## Au₃Bi (Pmmn), (100) slab, 6.8 Å film
PBEsol results
work function Φ: 4.54 eV